With one-shot HSE06 on r²SCAN+rVV10 orbitals and geometries, we obtain for a freestanding (001)-oriented monoclinic Hf₀.₅Zr₀.₅O₂ (P21/c) thin film with a thickness of 6 cation layers (Hf and Zr on alternating planes, each surface covered with 2 HF per 27 Å² cell) (remark: not checked against measurements; sensitive to the arrangement of H) a Δ(E_vac − E_VBM) relative to the bare film (bulk VBM, mean of the two faces) of -0.01 eV.

Calculations on the reaction Bi (second layer) + Ge (top layer) → Bi (top layer) + Ge (second layer) (direct exchange between the top two layers; the two bonded atoms swap places directly, with no adatom or vacancy to help) on clean Ge(001)-(2×1) (A = 2.56 nm² per surface cell) with rev-vdW-DF2//r²SCAN+rVV10 (remark: not checked against measurements) yield a reaction energy ΔE of -0.85 eV.

Calculations on the gas-phase ligand exchange Al(CH3)2Cl + SnCl4 → Al(CH3)Cl2 + Sn(CH3)Cl3 with ωB97X-D3(BJ) yield a d(Al–Cl) of the new bond in the first product of 2.09 Å, a Mayer bond index for the Al-Cl bond formed in the first product of 1.21, a Hirshfeld partial charge on the Al atom of the first product of 0.56 e, an interatomic distance R(Sn-C) of the newly created bond in the second product of 2.10 Å, a Mayer bond order of the second product's new tin–carbon bond of 1.08 and a Hirshfeld charge of the tin atom in the second product of 0.56 e.

Calculations on Cd on Ti's site in tetragonal SrTiO3 in I4/mcm (net spin 1 μB at charge +1 and 0 μB at charge 0, in a metastable form at charge 0) with HISS (remark: depends on the cell's size; may include a distortion of the host itself; such barriers missed their lab check, and real ones can be far lower) yield a classical electron capture barrier at charge +1 from the configuration coordinate diagram of 0.37 eV.

With PBEsol on r²SCAN geometries, we obtain for a zinc atom occupying a palladium lattice site in palladium silicide (Pd₂Si) in P6̄2m, hexagonal (lowest-energy inequivalent site, rich limits bounded by the elemental phases or spontaneous vacancy formation, competing compounds not considered) (remark: not checked against measurements) a defect formation energy of dissolved Zn, Pd-rich chemical potentials, bulk Zn reference of 0.80 eV and a defect formation energy of dissolved Zn, Si-rich chemical potentials, bulk Zn reference of -0.35 eV.

Calculations on a boron atom occupying a magnesium lattice site adjacent to a sodium atom occupying a magnesium lattice site in magnesium oxide (MgO) (charge +1, spin 1/2, about C1 symmetry, nucleus: O with 6 Mg at 2.10 to 2.17 Å, 2.68 Å from the atom with the most spin) with PBEsol on HSE06 geometries yield an isotropic part of the ¹⁷O hyperfine tensor of -9.94 MHz, an electron–nuclear dipolar coupling constant T for ¹⁷O (A∥ = A_iso + 2T) of -22.2 MHz, a ¹⁷O NQCC of -2.36 MHz and a Voronoi spin population of the atom of 0.143 electrons.

Calculations on the band of the antisymmetric C-H stretch of CH2 bonded to C and O (3 modes per cell) at the reacting site after the step O-H* + Si(OEt)4 → O-Si(OEt)3* + EtOH on amorphous InGaZnO₄ with 6.9 OH/nm² (in-plane cell area of 1.2 nm²) with r²SCAN+rVV10 (remark: one small patch, and a learned potential made the glass; the product may have lower forms) yield an average bond length for the stretching mode of 1.095 Å and a bond-parallel Cartesian force constant k∥ between the two bonded atoms of 29.2 eV/Å².

Calculations on substitutional titanium (Ti_Al) near the interface in an amorphous Al₂O₃-on-InGa₃Zn₂O₈ stack, both layers amorphous (0.0 Å deep in the a-InGa₃Zn₂O₈ layer measured from interface 1, bonded to 5 O) with TASK (remark: one site in one model; one charge is only metastable; the glass itself may hold the carrier) yield a thermodynamic transition level ε(+1/0) relative to the valence band maximum of amorphous InGa₃Zn₂O₈ of 3.16 eV.

With HSE06, we obtain for a germanium atom occupying a silicon lattice site adjacent to a hafnium atom occupying a silicon lattice site in low quartz (silica) (charge -1, spin 1/2, about C1 symmetry, nucleus: Hf with 5 O at 1.92 to 2.55 Å, part of the defect, 3.14 Å from the atom with the most spin) (remark: a lower, rearranged state exists) a Voronoi spin population of the atom of 0.002 electrons and a d contribution to the site's PAW-sphere spin magnetisation of 0.001 electrons.

With DD-RSH-CAM + a hydrogenic model with r²SCAN's band mass, we obtain for a sulfur atom occupying an antimony lattice site in ordered AlSb₀.₁₂₅As₀.₈₇₅ in F4̄3m, cubic (ordered alloy) (remark: this method missed its lab check) a (+/0) donor level above the valence band of 1.75 eV and a (+/0) donor level below the conduction band of 0.03 eV.

With PBEsol on HSE06 geometries, we obtain for a boron atom occupying a silicon lattice site adjacent to a magnesium atom occupying a silicon lattice site in 4H-silicon carbide (4H polytype, charge 0, spin 3/2, on the quasi-cubic site of Si and the quasi-cubic site of Si, about C1 symmetry, nucleus: Mg with 4 C at 2.12 to 2.16 Å, part of the defect, 2.12 Å from the atom with the most spin) (remark: the ground state is unsure; the isotropic part lacks core polarization) a ²⁵Mg isotropic hyperfine coupling constant of 1.35 MHz and a b(²⁵Mg) = (A∥ − a)/2 of -0.48 MHz.

With HSE06 ΔSCF on r²SCAN+rVV10 geometries, we obtain for a C atom (in C6O5W; bonded to O and W; one of 4 alike) of reacted W(CO)6 (split into C6O5W (on Al and N) and O (on Al)) on bare (101̄0) face of AlN (adsorption density 1.08 nm⁻²) (remark: its lab check passed, but had no case like this; other products may be lower; less sure, as electrons probably drifted into a level that the hole pulls down) a C 1s BE (vs. E_vac of the adsorbate-free surface, one-point calibration to experiment) of 292.16 eV.

With HSE06 on r²SCAN+rVV10 geometries, we obtain for Nd-doped polar orthorhombic ZrO₂ (Pca2₁) with Nd on 6.25% of cation sites and charge-compensating vacancies on 1.56% of O sites (lattice-matched to the polar phase's (111) plane under -2% biaxial strain, own minimum-energy orientation, cation disorder from a single Zr₃₀Nd₂O₆₃ SQS) (remark: not checked against measurements; 4f levels left out) a highest occupied level relative to that of the polar Pca2_1 film, aligned at the anions of 0.00 eV and a ΔEC relative to the polar Pca21 film (aligned at the anions) of 0.00 eV.

Calculations on Ir segregant at the N-terminated Cu(111)/TiN(111) coincidence interface (0.66 nm² of interface per solute atom, surface cell ratio 4:3, relative rotation 30°, residual TiN strain -2.4% / -2.4%) with r2SCAN (remark: not checked against measurements; an idealized interface, with no sites tried inside the TiN) yield a solute segregation energy to the free TiN fracture surface relative to a substitutional site in bulk Cu (negative if bound) of 1.79 eV.

With LDA, we obtain for Mn at the Σ3 (112)[1-10] symmetric tilt grain boundary in fcc Ir (substituting for Ir, 2.76 solute atoms per nm²) a magnetic moment of the Mn impurity of 2.37 Bohr magnetons.

Calculations on a short-circuited W(110)/Hf₀.₅Zr₀.₅O₂(001)/W(110) capacitor with a polar Pca2_1 film (8 cation planes thick, ordered alloy, bcc W strained to the oxide's in-plane lattice, abrupt single-domain model, P relative to fluorite (cubic), top W electrode with its interface plane replaced by Pt) with r²SCAN+rVV10 (remark: not checked against measurements; an electrode reconstructed; such voltages were far off in lab checks, mostly with the wrong sign) yield a built-in potential difference at zero D field (electron SBH, top minus bottom) of 0.70 V.